r2SCAN+U predicts that NiPd2O3 (Pmna) has a magnetic moment of 0.00 μB/atom. DFT-r2SCAN predicts that LaTi₄Pd₂ (Pmmn) (remark: the magnetic order is undecided) has a magnetic moment of 0.04 μB/atom. r2SCAN+U predicts that Nb2VO4 (P1) (remark: the magnetic order is undecided) has a magnetic moment of 0.05 μB/atom. r2SCAN+rVV10 gives YZr2Te3 (Imm2) (remark: the magnetic order is undecided) a magnetic moment of 0.01 μB/atom. DFT-r2SCAN gives La₅PbSi₂O (I4/mcm) a magnetic moment of 0.00 μB/atom. DFT-r2SCAN gives Ru₃Ir (Pm-3m) a magnetic moment of 0.00 μB/atom. r2SCAN+U+rVV10 predicts that Cu2CoSbO5 (C2) (remark: the magnetic order is undecided) has a magnetic moment of 0.05 μB/atom. DFT-r2SCAN gives Ru₃Ge (P2₁) a magnetic moment of 0.00 μB/atom. DFT-r2SCAN predicts that ScTiCo6 (Fm-3m) has a magnetic moment of 0.83 μB/atom. DFT-r2SCAN predicts that B2 MnZn (Pm-3m) has a magnetic moment of 0.00 μB/atom. r2SCAN+D4 predicts that Nb₂VSe₆S₃ (P2₁/m) (remark: the magnetic order is undecided) has a magnetic moment of 0.00 μB/atom. r2SCAN+rVV10 gives Cu₂CoSe₃ (Cm) (remark: the magnetic order is undecided) a magnetic moment of 0.00 μB/atom. r2SCAN+rVV10 predicts that MgAuInS₂ (C2/m) has a magnetic moment of 0.00 μB/atom. DFT-r2SCAN predicts that Ga₅C (P-1) has a magnetic moment of 0.00 μB/atom. DFT-PBEsol gives AcCoNi4 (P-6m2) a magnetic moment of 0.45 μB/atom. DFT-r2SCAN gives Zn2MoSiN4 (Pm) a magnetic moment of 0.00 μB/atom. DFT-r2SCAN predicts that CsAg2F5 (C2/c) has a magnetic moment of 0.00 μB/atom. r2SCAN+U predicts that AgTiO₂ (P6₃/mmc) has a magnetic moment of 0.00 μB/atom. DFT-r2SCAN predicts that Ni₆Ir (I4/mmm) has a magnetic moment of 0.72 μB/atom. DFT-r2SCAN gives V₂AuGe (P1) a magnetic moment of 0.00 μB/atom. r2SCAN+U gives CoHfO3 (P63cm) (remark: the magnetic order is undecided) a magnetic moment of 0.20 μB/atom. r2SCAN+rVV10 gives NbPdS₃ (R-3) a magnetic moment of 0.00 μB/atom. r2SCAN+U+rVV10 predicts that Cr2SnO5 (Pnna) has a magnetic moment of 0.00 μB/atom. r2SCAN+rVV10 gives ZnTiSb2O6 (R-3m) a magnetic moment of 0.00 μB/atom.